Calculated properties

[r²SCAN] Al6 Ba1 Rh1 (space group P4/mmm): volume = 20.5 Å³ per atom
[GGA-PBEsol] Ca4 Mg1 S2 Te3 (space group Imm2) (remark: doubtful: the cell and its end members may not have kept one structure): energy of mixing from Ca4MgS5 and Ca4MgTe5 in the Immm structure = 57.58 meV/atom
[r²SCAN] Hg3 Mg1 S2 Te2 (space group R3m): volume = 29.7 Å³ per atom
[rev-vdW-DF2] ordered PbGe0.5Sn0.5 (space group R-3m): volume = 36.9 Å³ per atom
[SevenNet-l3i5 (machine-learned potential)] Cu1 O4 Sr2 Zn1 (space group P4/mmm): elastic constant C44 = 14.15 GPa, Poisson's ratio (Hill average) = 0.303
[r²SCAN] Sc2CuAgSe4 (space group Cm), at 1.5 GPa: volume = 21.7 Å³ per atom
[r²SCAN] Cr2 Fe1 Mo1 (space group Fm-3m) (remark: not the ground state; doubtful): formation energy = 0.29 eV per atom
[LDA] Pt2 Sc1 Sr1 Zn1 (space group I-4m2): computed band gap = 0.00 eV